DFT results

We ran HSE06 on cesium calcium antimonide (CsCaSb) [P4/nmm, no. 129] and found that its calculated direct gap E<sub>g</sub>^dir is 2.40 eV.

We ran HSE06 on selenious anhydride [P4<sub>2</sub>/mbc, no. 135] and found that its calculated direct gap E<sub>g</sub>^dir is 5.34 eV.

We ran PBE on lithium nickel silicide (LiNi<sub>2</sub>Si) [Fm-3m, no. 225] and found that its heat of formation is -0.51 eV/atom.

When cesium nickel fluoride (Cs<sub>3</sub>NiF<sub>6</sub>) [C2/m, no. 12] is calculated with r2SCAN+U, the heat of formation is -2.62 eV/atom.

When cesium nickel cobalt oxide (Cs<sub>3</sub>NiCoO<sub>5</sub>) [P2<sub>1</sub>/m, no. 11] is calculated with r2SCAN, the cell volume per atom is 22.9 Å³/atom.

When Zr<sub>2</sub>Te<sub>3</sub>Br [P2<sub>1</sub>/m, no. 11] is calculated with r2SCAN+rVV10, the cell volume per atom is 30.5 Å³/atom.

When YbTaON<sub>2</sub> [Pnma, no. 62] is calculated with r2SCAN (remark: the magnetic order is undecided), the maximum local magnetic moment is 0.81 μ_B, the magnetization is 0.00 T, the abs(P(E<sub>F</sub>)) is 0.0 % and the energy of the lowest non-ferromagnetic order relative to the ferromagnetic state is 0.0 meV per magnetic atom.

When scandium titanium germanide (ScTiGe) [I4/mmm, no. 139] is calculated with r2SCAN, the heat of formation is -0.78 eV/atom.

When (C<sub>2</sub>H<sub>3</sub>N)<sub>2</sub>(Br<sub>2</sub>) [C2/m, no. 12] is calculated with r2SCAN+rVV10, the cell volume per atom is 13.3 Å³/atom.

When cubic perovskite caesium calcium chloride is calculated with HSE06, the calculated energy gap is 6.85 eV.

We ran r2SCAN on SrUON<sub>2</sub> [Pnma, no. 62] and found that its D<sub>calc</sub> is 7.99 g/cm³, its formation energy with respect to competing phases is -6 meV per atom and its atomization energy per atom is 6.07 eV/atom.

As measured, CaRe2O8 (phase not stated) has a density of 4.94 g/cm³. We ran optB86b-vdW on calcium perrhenate [P-3m1, no. 164] and found that its D<sub>calc</sub> is 5.02 g/cm³.

We ran r2SCAN on Cs2KOsO4(O2) [Imm2] and found that its magnetization M is 0.00 μ_B/atom.

When sodium trithiophosphate [Cmc2<sub>1</sub>, no. 36] is calculated with PBE, the D<sub>calc</sub> is 2.09 g/cm³, the formation energy with respect to competing phases is -11 meV per atom and the atomization energy per atom is 3.61 eV/atom.

When potassium nickel fluoride (K<sub>2</sub>Ni<sub>3</sub>F<sub>9</sub>) [Cmmm, no. 65] is calculated with r2SCAN+U, the maximum local magnetic moment is 1.61 μ_B, the magnetization is 0.32 T, the abs(P(E<sub>F</sub>)) is 100 % and the energy of the lowest non-ferromagnetic order relative to the ferromagnetic state is 15 meV per magnetic atom.

When magnesium cadmium telluride (MgCdTe<sub>2</sub>) [R3m, no. 160] is calculated with r2SCAN+rVV10, the calculated energy gap is 1.85 eV.

When thallium(I) tetrachlorogallate [I4<sub>1</sub>/a, no. 88] is calculated with optB86b-vdW, the cell volume per atom is 29.1 Å³/atom.

We ran r2SCAN on strontium nickel oxide (Sr<sub>2</sub>Ni<sub>2</sub>O<sub>5</sub>) [Pbam, no. 55] and found that its D<sub>calc</sub> is 5.67 g/cm³, its formation energy with respect to competing phases is 59 meV per atom, its atomization energy per atom is 4.97 eV/atom and its density of states at the Fermi level is 0.19 per eV per atom.

When Cu2ZnSiTe4 [I-42m] is calculated with HSE06+D3, the cell volume per atom is 25.5 Å³/atom.

We ran r2SCAN+rVV10 on strontium cerium fluoride (SrCeF<sub>6</sub>) [Amm2, no. 38] and found that its calculated direct gap E<sub>g</sub>^dir is 1.65 eV.

We ran HSE06 on calcium beryllium nitride (Ca<sub>2</sub>Be<sub>7</sub>N<sub>6</sub>) [R3, no. 146] and found that its calculated direct gap E<sub>g</sub>^dir is 3.71 eV.

When 2H-CuScO2 [P63/mmc] is calculated with PBE, the heat of formation is -2.37 eV/atom.

We ran r2SCAN+rVV10 on potassium magnesium hafnium selenide (K<sub>2</sub>MgHfSe<sub>4</sub>) [P2/m, no. 10] and found that its D<sub>calc</sub> is 4.84 g/cm³ and its atomization energy per atom is 4.20 eV/atom.

We ran HSE06 on lithium manganese chloride (Li<sub>2</sub>MnCl<sub>4</sub>) [C2/m, no. 12] and found that its decrease in HSE06 E<sub>g</sub> on switching to the FM configuration is 0.73 eV and its HSE06 energy gap of the FM spin configuration is 4.57 eV.